First-principles data

We ran PBEsol on W₂IrRh (P4/mmm) and found that its lowest optical phonon frequency at Γ (imaginary shown as negative) is 115.6 1/cm, its ab-plane electron-phonon resistivity at 300 K is 7.009 μΩ·cm, its phonon resistivity ρph parallel to c at T = 300 K is 9.083 μΩ·cm, its electron-phonon coupling constant λ is 0.332 and its electronic mean free path at T = 300 K is 12.82 nm. We ran PBEsol on Y₂RuNi (P4/mmm) and found that its DOS near EF (about ±0.4 eV) is 0.468 states/eV per atom. When SrCa₂N₂ (P3̄m1) is calculated with r2SCAN (remark: without LO-TO splitting), the top zone-centre optical mode is 407 1/cm. When CaCd₂ZnTe₄ (R3m) is calculated with PET-OMat-S+D3(BJ) (machine-learned potential) (remark: without LO-TO splitting), the top zone-centre optical mode is 232 1/cm. We ran WC on CsZn₂BO₃Cl₂ (R32) and found that its calculated Eg (direct) is 4.269 eV. We ran WC on NaBiSeTe (R3m) and found that its electron effective mass is 0.14 mₑ. We ran HSE06 on TaMo₃Ru₄Au₄ (Imm2) (remark: doubtful: the cell and its end members may not have kept one structure) and found that its mixing enthalpy with respect to I4mm TaRuAu and I4mm MoRuAu is 3.523 meV/atom. When La₄SnSe₃ (I4/mmm) (+1.6% uniaxial strain along [100]) is calculated with HSE06, the calculated energy gap is 0.0 eV. We ran PBEsol on Rb₂AuBr (R3m) and found that its elastic tensor component C13 is 9.36 GPa, its elastic tensor component C33 is 23.80 GPa, its elastic tensor component C44 is 8.84 GPa, its Poisson's ratio (Voigt–Reuss–Hill average) is 0.315, its isotropic aggregate VP is 2.049 km s⁻¹ and its polycrystalline transverse sound velocity is 1.066 km s⁻¹. When V₅Mo (P2/m) is calculated with r2SCAN, the DOS near EF (about ±0.4 eV) is 1.319 states/eV per atom and the frequency of the highest optical mode at Γ in the computed cell is 292.5 1/cm. When Ag₂CuSbS₄ (I4̄2m) is calculated with MS-B86bl, the calculated energy gap is 0.0 eV. We ran r2SCAN on RbHS (R3m) and found that its average volume per atom is 27 A^3/atom.